{"compound": "AlMe2Cl adsorbed on amorphous SiO2 with 4.1 Si-CH3 per nm²", "system": "coverage 0.69 per nm², intact", "method": "HSE06-D3//r2SCAN+rVV10", "remark": "not checked against measurements; one small patch, and a learned potential made the glass; counts from the monomer, though the vapour can be largely dimers", "adsorption energy (negative if bound) [eV]": -1.05}
{"compound": "Si2Cl6 on the Si/Ti-terminated (0001) surface of Ti5Si3", "method": "rev-vdW-DF2", "remark": "the program warned about an electronic state; some starts fell apart, so it may be short-lived", "shortest bond from adsorbate Cl to surface Ti [Å]": 2.61, "longest Cl-Si bond length within the adsorbate [Å]": 2.10, "Si-Si bond length within the adsorbate [Å]": 2.38}
{"compound": "unsupported 6-cation-layer HfO2 (110) slab cleaved from the tetragonal P42/nmc phase", "system": "Miller indices based on a 3.6 × 3.6 × 5.2 Å unit cell, each surface carrying 2 extra O in peroxide form per 26 Å² cell", "method": "r2SCAN on r2SCAN+rVV10 geometries", "remark": "not checked against measurements; the bare film was held to its symmetry", "energy change from the bare film (per O added as a peroxide, taking up O2, negative if favorable) [eV]": -0.067}
{"compound": "the gas-phase ion-pair formation e⁻ + AcOMe → CH3CO⁺ + OCH3⁻ + e⁻", "system": "parent molecule: methyl acetate", "method": "PBE0-D3(BJ)//ωB97X-D3(BJ)", "remark": "not checked against measurements", "thermochemical threshold energy at 0 K [eV]": 9.78}
{"compound": "cleavage of the Ti–O bond by HCl in water for the Ti(OH)3-OTi(OH)3 cluster model of TiO2", "system": "3 additional explicit water molecules, 1 M preassociated etchant, incoming ligand binds to the metal first", "method": "ωB97M-V/C-PCM//B3LYP-D4", "remark": "this method missed its lab check; the metal has fewer neighbors than in many solids, so may react far more easily than its film; the metal may hold too few waters; ωB97M-V's barriers on metals are below measured ones; forms with a further bridge, which can be much lower, were left out", "Gibbs energy barrier at 25 °C (largest rise from the reactants or any minimum reached first) [kJ/mol]": 54.7, "log10 of the Eyring rate per bond in s⁻¹ (25 °C, 1 mol/L of preassociated etchant)": 3.2}
{"compound": "4H-silicon carbide", "space_group": "P6_3mc, no. 186", "system": "vacancy-mediated Se diffusion on the Si sublattice, path: the lowest for long-range travel within one plane, charge +1", "method": "DD-r2SCAN", "remark": "a rival form or path lies close; the supercell may bias an open shell's anisotropy; not checked against measurements", "lowest principal value of the saddle's elastic dipole less the ground state's orientation average (positive if it expands the crystal) [eV]": 9.0, "middle principal value of the saddle's elastic dipole less the ground state's orientation average (positive if it expands the crystal) [eV]": 10.3, "highest principal value of the saddle's elastic dipole less the ground state's orientation average (positive if it expands the crystal) [eV]": 26.8}
{"compound": "amorphous InZnO_x (In/Zn = 5/1)", "system": "O atom (neighbours Zn at 1.88 Å (which has 4 O), Zn at 1.97 Å (4 O), In at 2.06 Å (4 O); H at 2.29 Å; 2.29 Å from the defect) with the most spin in its sphere at interstitial H (charge 0; as H on metal; nearest metals Zn at 1.7 Å, In at 2.1 Å, In at 3.0 Å, In at 3.1 Å and In at 3.2 Å)", "method": "HSE06 on r2SCAN geometries", "remark": "a learned potential made the glass; the structure isn't a minimum in HSE06; this form is never the stable one in HSE06", "net s spin on the atom (in its PAW sphere) [electrons]": 0.007, "net p spin on the atom (in its PAW sphere) [electrons]": 0.308}
{"compound": "B20 CoSi", "space_group": "P213", "method": "TASK", "remark": "not checked against measurements", "product ρλ of resistivity and mean free path (constant mean free path) [×10⁻¹⁶ Ω m²]": 114}
{"compound": "the reaction Rh(chd)* → Rh(cyclo[CH2CHCHCHCHCH])* + H* on Rh(111)", "system": "chd: 1,3-cyclohexadiene", "method": "optB88-vdW//rev-vdW-DF2", "remark": "the same calculation in rev-vdW-DF2 missed its lab check", "activation barrier from the adsorbed reactant [eV]": 0.63}
{"compound": "gas-phase dissociative ionization e⁻ + Sn(allyl)Me3 → SnMe3⁺ + allyl + 2 e⁻", "method": "PBE0-D3(BJ)//ωB97X-D3(BJ)", "remark": "not checked against measurements", "thermochemical threshold energy at 0 K [eV]": 8.52}
{"compound": "CH3CH(CH3)NC(CH3)O* + O* -> CH3CH(CH2)NC(CH3)O* + OH* on Co (0001)", "method": "harmonic transition-state theory on r2SCAN+rVV10//rev-vdW-DF2", "remark": "the same calculation in rev-vdW-DF2 missed its lab check on barriers", "log10 of the forward rate constant in s⁻¹ (200 °C, per site at unit coverages)": -1.3, "log10 of the forward rate constant in s⁻¹ (300 °C, per site at unit coverages)": 1.2, "log10 of the forward rate constant in s⁻¹ (400 °C, per site at unit coverages)": 2.9, "log10 of the backward rate constant in s⁻¹ (300 °C, per site at unit coverages)": 2.4}
{"compound": "gas-phase reaction CH3CH(CH3)NC(CH3)NC(CH3)CH3 → CH3C(CH3)NC(CH3)NH + CH3CHCH2", "method": "r2SCAN-D4//PBE0-D3(BJ)", "remark": "the same calculation in ωB97M-V missed its lab check on main-group barriers", "activation enthalpy at 298 K (one step) [kJ/mol]": 245.1}
{"compound": "clean W(110)", "system": "reaction MoCl5 → MoCl4* + Cl* at a full inhibitor layer of 1-hexyne (bound by BuCCH → C6H9* + ½ H2; 5.4 per nm²), less one molecule per cell,, supercell area 1.48 nm², p_gas = 10 Pa", "method": "transition-state theory on optB88-vdW//r2SCAN+rVV10", "remark": "not checked against measurements; an unconfirmed saddle; other bonds change too; the adsorbed precursor is ionized, so this holds only at about one per cell; the inhibitors move aside, over an unknown barrier; the top may be a constrained point on the way into the layer; with estimated vibrations", "Arrhenius activation energy of the reaction from the adsorbed state (400 °C) [eV]": 0.61, "log10 of the rate constant of the reaction from the adsorbed state in s⁻¹ (400 °C)": 6.8, "log10 of the forward rate per site in s⁻¹, ignoring the reverse reaction (400 °C)": 2.7}
{"compound": "single Al atom on freestanding monolayer 1H-MoS2 with a top-and-bottom S pair both substituted by O", "method": "RPBE on r2SCAN+rVV10 geometries", "remark": "not checked against measurements", "barrier to pass through the sheet from where it lands [eV]": 3.76}
{"compound": "reaction of MoOCl3(g) with 3/2 CH3OH(g) to form Mo(s), 3/2 HCHO(g), 1/2 O2(g) and 3 HCl(g)", "method": "optB88-vdW//rev-vdW-DF2", "remark": "this method missed its lab check, putting depositions too far uphill", "electronic reaction energy [eV]": 4.81, "reaction free energy with each gas at 1 bar (200 °C) [eV]": 3.02, "reaction free energy with each gas at 1 bar (300 °C) [eV]": 2.73, "reaction free energy with each gas at 1 bar (400 °C) [eV]": 2.43}
{"compound": "clean Ru(0001)", "system": "reaction Ru(tmm)(CO)3 → Ru(tmm)(CO)2* + CO* (Ru(tmm)(CO)3 = tricarbonyl(trimethylenemethane)ruthenium) at a full inhibitor layer of 1-hexyne (bound by BuCCH → C6H9* + ½ H2; 6.3 per nm²), less one molecule per cell,, 1.57 nm² periodic slab model", "method": "optB88-vdW//r2SCAN+rVV10", "remark": "not checked against measurements; other bonds change too; the top may be a constrained point on the way into the layer", "transition-state energy (relative to the separated reactants) [eV]": 3.39, "shift of the transition-state energy by the inhibitor (inhibited less uninhibited surface, each at its best site) [eV]": 6.54}